Simulation summary

Formula & Symmetry & System & Functional & Result & observed \\
\hline
orthorhombic ordered MnCuAs$_{0.5}$P$_{0.5}$ & C222 & - & r²SCAN & crystallographic density D$_x$ 6.12 g/cc; formation energy ΔE$_{cp}$ relative to the most competing phases 50 meV atom⁻¹; atomization energy per atom 3.70 eV/atom & - \\
monoclinic Sr$_{41}$Zn$_{19}$ & P2/m & - & r²SCAN & crystallographic density D$_x$ 3.32 g/cc; formation energy ΔE$_{cp}$ relative to the most competing phases 31 meV atom⁻¹; atomization energy per atom 1.79 eV/atom; total density of states (TDOS) at E$_F$ 0.98 per eV per atom & - \\
monoclinic CoRuSb$_4$ & C2/m & - & r²SCAN & crystallographic density D$_x$ 8.62 g/cc; formation energy ΔE$_{cp}$ relative to the most competing phases 26 meV atom⁻¹; atomization energy per atom 3.71 eV/atom & - \\
orthorhombic TlTaS$_3$ & Pnma & - & r2SCAN+rVV10 & crystallographic density D$_x$ 6.96 g/cc; formation energy ΔE$_{cp}$ relative to the most competing phases -36 meV atom⁻¹; atomization energy per atom 4.94 eV/atom & - \\
rhombohedral FeCr(BO$_3$)$_2$ & R$\bar{3}$ & - & r2SCAN+U & crystallographic density D$_x$ 4.24 g/cc & - \\
tetragonal Ag$_6$Te & P4/mmm & - & r2SCAN+rVV10 & crystallographic density D$_x$ 9.24 g/cc; formation energy ΔE$_{cp}$ relative to the most competing phases 79 meV atom⁻¹; atomization energy per atom 3.03 eV/atom; total density of states (TDOS) at E$_F$ 0.29 per eV per atom & - \\
Ba6Mg7H26 & Immm & - & r²SCAN & crystallographic density D$_x$ 3.30 g/cc; formation energy ΔE$_{cp}$ relative to the most competing phases -1 meV atom⁻¹; atomization energy per atom 2.67 eV/atom & - \\
cubic dirubidium hexafluoromanganate & - & - & r2SCAN+U+rVV10 & crystallographic density D$_x$ 3.87 g/cc; formation energy ΔE$_{cp}$ relative to the most competing phases 7 meV atom⁻¹ & density = 3.7 g/cm³ (cubic, K2PtCl6 type, flotation) \\
cadmium sulfate (CdSO₄) & P6₂22 & - & r²SCAN & crystallographic density D$_x$ 4.10 g/cc; formation energy ΔE$_{cp}$ relative to the most competing phases 23 meV atom⁻¹; atomization energy per atom 4.08 eV/atom & CdSO4 (Pmn21): density = 4.691 g/cm³ (given as specific gravity) \\
monoclinic Ba$_2$SrTe$_4$ & C2/m & - & r2SCAN+rVV10 & crystallographic density D$_x$ 4.99 g/cc; formation energy ΔE$_{cp}$ relative to the most competing phases 132 meV atom⁻¹; atomization energy per atom 4.01 eV/atom & - \\
trigonal Li$_3$MgCd$_2$P$_3$ & P3m1 & - & r²SCAN & crystallographic density D$_x$ 3.61 g/cc; formation energy ΔE$_{cp}$ relative to the most competing phases 1 meV atom⁻¹; atomization energy per atom 2.76 eV/atom & - \\
monoclinic CsAgP$_2$S$_6$ & C2 & - & r2SCAN+rVV10 & crystallographic density D$_x$ 3.25 g/cc; formation energy ΔE$_{cp}$ relative to the most competing phases 4 meV atom⁻¹; atomization energy per atom 3.49 eV/atom & - \\
CaSe2 & Pa-3 & - & GGA-PBE & crystallographic density D$_x$ 3.80 g/cc; formation energy ΔE$_{cp}$ relative to the most competing phases 91 meV atom⁻¹; atomization energy per atom 3.65 eV/atom & - \\
tetragonal CsAuBrCl$_2$ & P4/mmm & - & r²SCAN & crystallographic density D$_x$ 4.97 g/cc; formation energy ΔE$_{cp}$ relative to the most competing phases 3 meV atom⁻¹; atomization energy per atom 2.80 eV/atom & - \\
rhombohedral LiPaO$_3$ & R3c & - & r²SCAN & crystallographic density D$_x$ 7.19 g/cc; formation energy ΔE$_{cp}$ relative to the most competing phases 11 meV atom⁻¹; atomization energy per atom 6.63 eV/atom & - \\
AlOBr & Pca21 & - & r2SCAN+D4 & crystallographic density D$_x$ 3.38 g/cc; formation energy ΔE$_{cp}$ relative to the most competing phases 24 meV atom⁻¹ & - \\
Ra4CrSe5 & P4/nmm & - & r2SCAN+rVV10 & crystallographic density D$_x$ 6.39 g/cc; atomization energy per atom 4.34 eV/atom; total density of states (TDOS) at E$_F$ 0.028 per eV per atom & - \\
monoclinic LiNi$_3$Si$_2$O$_8$ & C2/m & - & HSE & crystallographic density D$_x$ 4.83 g/cc & - \\
Ba₂TiMoO₆ (barium titanium molybdenum oxide) & I4/mmm & - & r2SCAN+U & crystallographic density D$_x$ 6.47 g/cc; formation energy ΔE$_{cp}$ relative to the most competing phases 6 meV atom⁻¹ & - \\
GdCoB2 & Pnma & - & r²SCAN & crystallographic density D$_x$ 8.44 g/cc; atomization energy per atom 5.71 eV/atom & - \\
orthorhombic WB$_2$ (tungsten diboride) & Imma & - & GGA-PBE & crystallographic density D$_x$ 12.80 g/cc; formation energy ΔE$_{cp}$ relative to the most competing phases 259 meV atom⁻¹; atomization energy per atom 7.05 eV/atom; total density of states (TDOS) at E$_F$ 0.41 per eV per atom & WB2 (hexagonal): density = 12.75 g/cm³ \\
Lu2ThS4 & P2/m & - & HSE & crystallographic density D$_x$ 7.09 g/cc & - \\
monoclinic Pt$_2$Te$_3$ & P2$_1$/m & - & optB86b-vdW & crystallographic density D$_x$ 10.30 g/cc; formation energy ΔE$_{cp}$ relative to the most competing phases 123 meV atom⁻¹; total density of states (TDOS) at E$_F$ 0.57 per eV per atom & - \\
monoclinic Nd$_2$FeAlO$_6$ & P2$_1$/c & - & r2SCAN+U & crystallographic density D$_x$ 6.84 g/cc; formation energy ΔE$_{cp}$ relative to the most competing phases 21 meV atom⁻¹ & - \\
hexagonal LuCl$_3$ (lutetium trichloride) & P6$_3$/m & no spin & r2SCAN+rVV10 & crystallographic density D$_x$ 4.84 g/cc; atomization energy per atom 4.71 eV/atom & LuCl3 (monoclinic, C2/m): density = 3.98 g/cm³ (298 K, X-ray density) \\
orthorhombic KNi$_3$ZnAs$_3$ & Cmcm & no spin & r2SCAN+rVV10 & crystallographic density D$_x$ 6.33 g/cc; atomization energy per atom 3.60 eV/atom; total density of states (TDOS) at E$_F$ 0.414 per eV per atom & - \\
hexagonal TmMn$_6$Sn$_6$ & P6/mmm & - & r²SCAN & crystallographic density D$_x$ 8.09 g/cc; formation energy ΔE$_{cp}$ relative to the most competing phases 0 meV atom⁻¹; total density of states (TDOS) at E$_F$ 0.51 per eV per atom & - \\
monoclinic U$_4$BeSi$_3$ & Pm & - & r²SCAN & crystallographic density D$_x$ 11.84 g/cc; atomization energy per atom 5.23 eV/atom; total density of states (TDOS) at E$_F$ 0.93 per eV per atom & - \\
Pb2HgCl6 & P-1 & - & r2SCAN+rVV10 & crystallographic density D$_x$ 5.94 g/cc; formation energy ΔE$_{cp}$ relative to the most competing phases 21 meV atom⁻¹; atomization energy per atom 2.88 eV/atom & - \\
MnSb2 & I212121 & - & r2SCAN+rVV10 & crystallographic density D$_x$ 5.91 g/cc; formation energy ΔE$_{cp}$ relative to the most competing phases 201 meV atom⁻¹; atomization energy per atom 2.98 eV/atom & - \\
hexagonal Th$_2$Ta$_6$O$_{19}$ & P6$_3$/m & no spin & r²SCAN & crystallographic density D$_x$ 8.69 g/cc; atomization energy per atom 7.53 eV/atom & - \\
orthorhombic Rb$_2$Pd$_3$Se$_4$ & Fmmm & - & r2SCAN+rVV10 & crystallographic density D$_x$ 5.65 g/cc; formation energy ΔE$_{cp}$ relative to the most competing phases -57 meV atom⁻¹; atomization energy per atom 3.68 eV/atom & - \\